DFT results

Formula; Space group; Method; Result
AuZn2; Pnma; r2SCAN; "CIELAB lightness 82; CIELAB a* 7; CIELAB yellow-blue coordinate b* -1; C*ab 7"
Ca3Zn4Zr; P4/mmm; r2SCAN; average volume per atom 22.4 Å³/atom